At the DFT-r2SCAN level, ZnMg2O3 (space group Immm) (pressure: 8 GPa) shows a mean atomic volume of 9.0 Å3/atom.
According to DFT-PBEsol, Hg7S5Se2 (space group R3m) (remark: doubtful) has a κL along the c axis at 300 K of 0.910 W m-1 K-1.
According to DFT-r2SCAN, PbGa2ZnN4 (space group Pmm2) (remark: without LO-TO splitting) has an ω_max(Γ) of 660 1/cm.
According to PBEsol+DMFT, NaRuPb2O6 (space group R3) has a largest persistent d-electron local moment in the paramagnet of 0.940 Bohr magnetons, an instantaneous d-shell moment (maximum over sites) of 1.841 Bohr magnetons and a quasiparticle mass enhancement of 1.961.
When MgGeO3 (ilmenite, R-3) is measured, the bulk modulus is 187 GPa (powder, isothermal, K' assumed 4, cubic anvil press XRD). According to PET-OMat-S (machine-learned potential), MgGeO3 (space group R32) has a B0 of 169 GPa.
At the SG4 level, Sn4PtIr (space group P4/mmm) (under biaxial strain of +1.6% in the (001) plane, other dimensions fixed) shows a lowest optical phonon frequency at Γ (imaginary shown as negative) of 81.10 1/cm.
Experimentally, SnO (P4/nmm) has a smallest direct gap of 2.27 eV. According to DFT (LDA), SnO (space group Pmn21) (remark: doubtful: it relaxed to a cell whose proportions differ from the given one's by over 8%) has a computed direct band gap of 1.861 eV.
At the DFT-PBEsol level, Mg2RbCsAs2 (space group P4mm) shows a mean atomic volume of 29.3 Å3/atom.
At the DFT-PBEsol level, Rh4Ru2Sc3Zr3 (space group I4/mmm) shows a mean atomic volume of 16.6 Å3/atom.
According to DFT-r2SCAN, Co2TaTiSi2 (space group Amm2) has a lowest optical phonon frequency at Γ (imaginary shown as negative) of 93.51 1/cm.
According to RPA@r²SCAN, Ta3Ru (space group P4/mmm) has a ΔHf of -0.29 eV atom⁻¹.
According to DFT (LDA), GaZn2CaSi (space group I4mm) has a D(E) averaged from about 0.2 eV below to about 0.2 eV above EF of 0.196 states/eV per atom.
According to SOGGA, Mo2ZrCN2 (space group Imm2) has a ΔHf of -0.71 eV atom⁻¹.
According to DFT-r2SCAN, Li2PbGeSe4 (space group I-42m) (remark: without LO-TO splitting) has an ω_max(Γ) of 350 1/cm.
At the DFT-PBEsol level, Sn2Ge2Te5Se3 (space group P1) shows a ΔHf of -0.08 eV atom⁻¹.
According to DFT-r2SCAN, In2Bi2SrO7 (space group R32) has a hole effective mass (harmonic mean over directions) of 2.613 m_0.